DFT results

Sr2IrCuGa4 (Amm2) by DFT-r2SCAN → Im ε_inter at ħω = 3 eV 9.7, Im ε_inter at ħω = 5 eV 5.5
Ag3TeSe (R32) by DFT-r2SCAN → Im ε_inter at ħω = 3 eV 6.3, Im ε_inter at ħω = 5 eV 7.4
magnesium platinum aluminum silicide Mg3PtAl3Si2 (P-62m, no. 189) by DFT-r2SCAN → Im ε_inter at ħω = 3 eV 29, Im ε_inter at ħω = 5 eV 7.7
Zr3CNS (P-3m1, no. 164) by DFT-r2SCAN → Im ε_inter at ħω = 0.5 eV 69, Im ε_inter at ħω = 0.75 eV 47, Im ε_inter at ħω = 1 eV 41, Im ε_inter at ħω = 1.25 eV 39, Im ε_inter at ħω = 1.5 eV 31, Im ε_inter at ħω = 2 eV 15
Co2NiAl4 (R-3m) by DFT-r2SCAN → Im ε_inter at ħω = 3 eV 7.1, Im ε_inter at ħω = 5 eV 9.8
ordered Mg1.5Zn3.5Ga (R-3m, no. 166) by DFT-r2SCAN → Im ε_inter at ħω = 3 eV 11, Im ε_inter at ħω = 5 eV 1.9
InSnBi2 intermetallic (Fm-3m, no. 225) by r2SCAN+rVV10 → Im ε_inter at ħω = 0.5 eV 53, Im ε_inter at ħω = 0.75 eV 29, Im ε_inter at ħω = 1 eV 24, Im ε_inter at ħω = 1.25 eV 29, Im ε_inter at ħω = 1.5 eV 42, Im ε_inter at ħω = 2 eV 19
Sc2Pd9Ag (P4/mmm) by DFT-r2SCAN → Im ε_inter at ħω = 3 eV 13, Im ε_inter at ħω = 5 eV 6.5
ordered BaMg1.5Zn0.5Ge2 (P-4m2, no. 115) by DFT-r2SCAN → Im ε_inter at ħω = 0.5 eV 18, Im ε_inter at ħω = 0.75 eV 11, Im ε_inter at ħω = 1 eV 6.2, Im ε_inter at ħω = 1.25 eV 5.3, Im ε_inter at ħω = 1.5 eV 6.3, Im ε_inter at ħω = 2 eV 13
dysprosium iridium boride DyIr2B2 (Fddd, no. 70) by DFT-r2SCAN → Im ε_inter at ħω = 3 eV 13, Im ε_inter at ħω = 5 eV 8.3
Y4SiS3 (I4/mmm, no. 139) by DFT-r2SCAN → Im ε_inter at ħω = 3 eV 6.2, Im ε_inter at ħω = 5 eV 5.4
niobium germanide Nb2Ge (Pnma, no. 62) by DFT-r2SCAN → Im ε_inter at ħω = 3 eV 17, Im ε_inter at ħω = 5 eV 10
tantalum vanadium gallium carbide TaV3Ga2C2 (P3m1, no. 156) by DFT-r2SCAN → Im ε_inter at ħω = 3 eV 18, Im ε_inter at ħω = 5 eV 14
Y4PdZn (F-43m) by DFT-r2SCAN → Im ε_inter at ħω = 3 eV 7.5, Im ε_inter at ħω = 5 eV 7.1
yttrium gold silicide Y2AuSi (P21/m, no. 11) by DFT-r2SCAN → Im ε_inter at ħω = 0.5 eV 36, Im ε_inter at ħω = 0.75 eV 16, Im ε_inter at ħω = 1 eV 17, Im ε_inter at ħω = 1.25 eV 17, Im ε_inter at ħω = 1.5 eV 22, Im ε_inter at ħω = 2 eV 16
FeCoRh6 (P4/mmm) by DFT-r2SCAN → Im ε_inter at ħω = 3 eV 16, Im ε_inter at ħω = 5 eV 5.1